We ran r2SCAN+rVV10 on C11H10N2O2S2 (P-1) and found that its nearest neighbours (C–H) is 1.08 Å, its nearest neighbours (C–O) is 1.24 Å, its nearest neighbours (N–N) is 1.27 Å, its nearest neighbours (C–N) is 1.36 Å, its nearest neighbours (C–C) is 1.38 Å and its nearest neighbours (C–S) is 1.70 Å. We ran r2SCAN+rVV10 on Tl5AsBr8 (F-43m) and found that its nearest neighbours (As–Br) is 2.52 Å and its nearest neighbours (Tl–Br) is 3.11 Å. When ScNiRhIr (Pmmm) is calculated with r2SCAN, the nearest neighbours (Ni–Ir) is 2.68 Å and the nearest neighbours (Sc–Rh) is 2.68 Å. When Ba2Bi (P4/nmm) is calculated with r2SCAN+rVV10, the nearest neighbours (Ba–Bi) is 3.60 Å and the nearest neighbours (Ba–Ba) is 3.69 Å. When Cs5OCl2F (Cmc21) is calculated with r2SCAN+rVV10, the nearest neighbours (Cs–F) is 2.68 Å, the nearest neighbours (Cs–O) is 2.77 Å and the nearest neighbours (Cs–Cl) is 3.36 Å. When Sr8Rh3RuO16 (I-4) is calculated with r2SCAN, the nearest neighbours (Ru–O) is 1.92 Å, the nearest neighbours (Rh–O) is 1.96 Å and the nearest neighbours (Sr–O) is 2.45 Å. We ran r2SCAN on Pt2B (Pnnm) and found that its nearest neighbours (Pt–B) is 2.16 Å. We ran r2SCAN on Mg4ZrZn5 (P4/mmm) and found that its nearest neighbours (Mg–Zn) is 2.80 Å and its nearest neighbours (Zr–Zn) is 2.90 Å. We ran r2SCAN+rVV10 on TbTmGeCl2 (P3m1) and found that its nearest neighbours (Tm–Cl) is 2.78 Å, its nearest neighbours (Tm–Ge) is 2.80 Å and its nearest neighbours (Tb–Cl) is 2.81 Å. We ran r2SCAN+rVV10 on C18H6Ag2N14 (P21/c) and found that its nearest neighbours (C–H) is 1.08 Å, its nearest neighbours (C–N) is 1.16 Å, its nearest neighbours (N–N) is 1.32 Å, its nearest neighbours (C–C) is 1.38 Å and its nearest neighbours (Ag–N) is 2.23 Å. We ran r2SCAN on V4Mn3Ga (Pmmm) and found that its nearest neighbours (V–Mn) is 2.57 Å and its nearest neighbours (V–Ga) is 2.61 Å. When Ba2MgIn (Cmcm) is calculated with r2SCAN, the nearest neighbours (Mg–In) is 2.98 Å and the nearest neighbours (Ba–In) is 3.73 Å.